Crystal	Space group	Case	Method	Remark	Formation energy [eV]
ordered Sc$_{0.5}$Al$_{0.5}$N	R3m	neutral v$_{N}$ (next to 3 Al and 1 Sc), 32-atom cell, μ$_{i}$ = μ$_{i}$(pure element)	r²SCAN	-	4.76
Ba$_{3}$YHf$_{2}$O$_{9}$	P-3m1	neutral v$_{Hf}$, 30-atom cell, μ$_{i}$ = μ$_{i}$(pure element)	r2SCAN+rVV10	-	19.74
ordered Mg$_{0.25}$Hg$_{0.75}$Se$_{0.5}$Te$_{0.5}$	Cmm2	neutral Te$_{Se}$, 32-atom cell, μ$_{i}$ = μ$_{i}$(pure element)	r2SCAN+D4	-	0.29
GaAl$_{4}$B$_{3}$N$_{8}$	Cm	neutral v$_{N}$ (site 3 of 8), 32-atom cell, μ$_{i}$ = μ$_{i}$(pure element)	r2SCAN+D4	-	5.24
Ca$_{2}$MnWN$_{4}$	Pmn2$_{1}$	neutral Ca$_{Mn}$, 32-atom cell, μ$_{i}$ = μ$_{i}$(pure element)	PBEsol	-	-2.24
Sr$_{2}$IrZn	R3m	neutral Sr$_{i}$, 28-atom cell, μ$_{i}$ = μ$_{i}$(pure element)	MACE-MPA-0 (machine-learned potential)	-	1.51
NbW3Se7Te	P3m1	neutral W vacancy (site 2 of 3), 48-atom cell, from the pure elements	mBEEF	doubtful: it includes the strain energy of another functional's geometry	3.23
HfTa$_{4}$VC$_{4}$	R-3m	neutral Va$_{V}$, 40-atom cell, μ$_{i}$ = μ$_{i}$(pure element)	r²SCAN	-	4.80
CaAgBi	Cmc2$_{1}$	neutral v$_{Ag}$, 24-atom cell, μ$_{i}$ = μ$_{i}$(pure element)	r²SCAN	-	0.12
Zr3Au2Al	I41/amd	neutral Al-on-Au antisite, 48-atom cell, from the pure elements	r2SCAN+D3(BJ)-ATM	-	-0.12
TiCoAl2	P4/mmm	neutral Co vacancy, 32-atom cell, from the pure elements	HSE06	doubtful: it includes the strain energy of another functional's geometry	0.73
Ti$_{3}$PtC$_{2}$	P6$_{3}$/mmc	neutral v$_{Pt}$, 48-atom cell, μ$_{i}$ = μ$_{i}$(pure element)	r2SCAN+SOC	-	2.30
Pt$_{3}$Sn$_{2}$	Cmcm	neutral H$_{i}$, 30-site supercell, μ_Pt at the Pt-rich limit	optB88-vdW	doubtful: it includes the strain energy of another functional's geometry	0.60
ordered Mg$_{0.5}$Zn$_{0.5}$S$_{0.625}$Se$_{0.375}$	P3m1	neutral v$_{Se}$ (site 3 of 3), 48-atom cell, μ$_{i}$ = μ$_{i}$(pure element)	MACE-MPA-0+D3(BJ) (machine-learned potential)	-	3.96
Zr$_{3}$C$_{2}$S	P6$_{3}$/mmc	neutral v$_{C}$, 48-atom cell, μ$_{i}$ = μ$_{i}$(pure element)	SevenNet-0 (machine-learned potential)	-	1.96
PtSnTa$_{2}$Se$_{8}$	P3m1	neutral v$_{Ta}$ (site 2 of 2), 36-atom cell, μ$_{i}$ = μ$_{i}$(pure element)	rev-vdW-DF2	-	2.74
Ti$_{2}$Nb$_{4}$CN$_{5}$	P1	neutral v$_{Ti}$ (next to 6 N), 36-atom cell, μ$_{i}$ = μ$_{i}$(pure element)	SevenNet-l3i5 (machine-learned potential)	-	2.16
ordered Mg$_{0.2}$Cd$_{0.4}$Hg$_{0.4}$S	Imm2	neutral S$_{i}$, 30-atom cell, μ$_{i}$ = μ$_{i}$(pure element)	r²SCAN	-	1.36
In$_{4}$Al$_{3}$P$_{6}$As	R3m	neutral P$_{In}$ (site 2 of 4), 42-atom cell, μ$_{i}$ = μ$_{i}$(pure element)	HSE06	doubtful: it includes the strain energy of another functional's geometry	2.70
PbCd2Te3	P1	neutral Pb vacancy (site 2 of 2), 36-atom cell, from the pure elements	SevenNet-0 (machine-learned potential)	-	1.03
Ca$_{3}$Sb$_{2}$S$_{4}$Te$_{2}$	C2/m	neutral Te$_{Ca}$ (site 2 of 2), 33-atom cell, μ$_{i}$ = μ$_{i}$(pure element)	rVV10	-	5.60
LaPdNi4	Cmmm	neutral Ni vacancy (11-fold site), 36-atom cell, from the pure elements	r2SCAN+rVV10	-	0.85
Nb$_{3}$MoCo$_{8}$	P3m1	neutral N$_{i}$, 36-atom cell, μ$_{i}$ = μ$_{i}$(pure element)	r²SCAN	-	-0.08
CsAgAu$_{2}$Se$_{2}$	C2/m	neutral v$_{Ag}$, 36-atom cell, μ$_{i}$ = μ$_{i}$(pure element)	r2SCAN+D3(BJ)	doubtful: it includes the strain energy of another functional's geometry	1.02